CaZnPI (R-3m) was studied in r²SCAN+rVV10, where its distance to the convex hull equals 38 meV/atom, its cohesion energy equals 3.41 eV/atom, its D_calc equals 4.25 g/cm3 and its energy of formation including the spin-orbit interaction equals -1.175 eV/atom.
Within DFT-r2SCAN, AgAu5Bi (P4/mmm) is found to have an Ag 4d partial density of states at the Fermi level per eV per Ag atom of 0.045, an Au 5d partial density of states at the Fermi level per eV per Au atom of 0.11, a Bi 6s partial density of states at the Fermi level per eV per Bi atom of 0.033 and a Bi 6p partial density of states at the Fermi level per eV per Bi atom of 0.75.
Within DFT-r2SCAN, Sc3CoRu2Ga3 (P-62m) is found to have an electron occupation of the 3d subshell per scandium atom of 1.8, a centroid of the occupied Sc 3d PDOS (EF = 0) of -2.07 eV, an electron occupation of the 3d subshell per cobalt atom of 7.9, a centroid of the occupied Co 3d PDOS (EF = 0) of -1.60 eV, an electron occupation of the 4d subshell per ruthenium atom of 7.6 and a centroid of the occupied Ru 4d PDOS (EF = 0) of -2.03 eV.
SrCuZnGa2 (I-4m2) was studied in DFT-r2SCAN, where its plasma energy equals 5.79 eV, its root-mean-square Fermi velocity equals 7.61 ×10⁵ m/s, its ρ0λ product equals 11.9 ×10⁻¹⁶ Ω m², its smallest principal plasma frequency equals 5.63 eV, its largest intraband plasma frequency equals 6.08 eV and its figure of merit ρλ along the optimal transport axis equals 11.7 ×10⁻¹⁶ Ω m².
Within DFT-r2SCAN, Tl3RhO6 (R-3) is found to have a real permittivity ε′ at 633 nm of 10 and an imaginary permittivity ε″ at 633 nm of 6.4.
CeCr2Al20 (Fd-3m) was studied in DFT-r2SCAN, where its electron occupation of the 5d subshell per cerium atom equals 2.9, its centroid of the occupied Ce 5d PDOS (EF = 0) equals -3.08 eV, its electron occupation of the 4f subshell per cerium atom equals 1.2, its centroid of the occupied Ce 4f PDOS (EF = 0) equals -0.51 eV, its electron occupation of the 3d subshell per chromium atom equals 5.6 and its centroid of the occupied Cr 3d PDOS (EF = 0) equals -2.24 eV.
Ca5Pd2Au2 (Cmce) was studied in DFT-r2SCAN, where its Ca 3d partial density of states at the Fermi level per eV per Ca atom equals 0.45, its Pd 4d partial density of states at the Fermi level per eV per Pd atom equals 0.098 and its Au 5d partial density of states at the Fermi level per eV per Au atom equals 0.028.
Within DFT-r2SCAN, Mg3Zr2 (R-3m) is found to have a real permittivity ε′ at 633 nm of -20 and an imaginary permittivity ε″ at 633 nm of 22.
Within DFT-r2SCAN, BiGaV2O8 (P-3m1) is found to have a shortest V–O bond length of 1.62 Å, a shortest Ga–O bond length of 1.96 Å and a shortest Bi–O bond length of 2.41 Å.
MgPd3Zn3 (R-3m) was studied in DFT-r2SCAN, where its electron occupation of the 4d subshell per palladium atom equals 9.6, its centroid of the occupied Pd 4d PDOS (EF = 0) equals -3.41 eV, its electron occupation of the 3d subshell per zinc atom equals 10 and its centroid of the occupied Zn 3d PDOS (EF = 0) equals -7.39 eV.
C13H18O2 (P-1) was studied in r²SCAN+rVV10, where its splitting of the top two valence bands equals 0.01 eV.
Y6AmO12 (R-3) was studied in DFT-r2SCAN, where its net magnetization equals 0.16 μB per atom.